Simulation summary

gaseous AlFCl2, name: dichlorofluoroaluminium by r2SCAN-D4//ωB97X-D3(BJ) (remark: not checked against measurements) -> EA_v 0.18 eV, adiabatic electron affinity E_ea 1.35 eV, E(neutral) − E(anion) at the anion's equilibrium geometry 2.57 eV